DFT results

With SevenNet-0 (machine-learned potential), we obtain for Zn$_5$Mg$_3$O$_8$ (space group No. 156) (+2% [1$\bar{1}$00] uniaxial strain) an energy relative to the unstrained cell of 1.770 meV/atom and a uniaxial stress, positive in tension of 2.341 GPa.
Calculations on NiCoGeSi (space group No. 11) ((001) biaxial strain, ε = -1.5%) with SevenNet-0 (machine-learned potential) yield an energy relative to the unstrained cell of 2.733 meV/atom and a mean in-plane stress, positive in tension of -2.279 GPa.
Calculations on Ti$_5$C$_2$N$_3$ (space group No. 12) (+1.5% biaxial strain in (001), no Poisson relaxation) with PET-OMat-S (machine-learned potential) yield an energy relative to the unstrained cell of 8.201 meV/atom and a mean in-plane stress, positive in tension of 8.658 GPa.
Calculations on beta-Si3N4 (space group P63/m) (+2.4% uniaxial strain along [0001], other dimensions held) with GFN1-xTB (tight binding) yield an energy relative to the unstrained cell of 7.381 meV/atom and a uniaxial stress, positive in tension of 8.513 GPa.
With MACE-MPA-0 (machine-learned potential), we obtain for Co3Al (space group P-3m1) (-1% uniaxial strain along [11-20]) an energy relative to the unstrained cell of 0.795 meV/atom and a uniaxial stress, positive in tension of -2.211 GPa.
Calculations on Zr$_3$Si$_3$N$_8$ (space group No. 146) (-0.8% [0001] uniaxial strain) with SevenNet-l3i5 (machine-learned potential) yield an energy relative to the unstrained cell of 0.704 meV/atom and a uniaxial stress, positive in tension of -2.384 GPa.
Calculations on TaAlSr$_2$O$_6$ (space group No. 12) (uniaxial [010] strain of +3%, laterally clamped) with DFT (PBE) yield an energy relative to the unstrained cell of 10.58 meV/atom and a uniaxial stress, positive in tension of 8.918 GPa.
With DFT (PBEsol), we obtain for CuPt-ordered In$_2$PAs ((10$\bar{1}$0) biaxial strain, ε = -1.5%) an energy relative to the unstrained cell of 4.260 meV/atom and a mean in-plane stress, positive in tension of -1.724 GPa.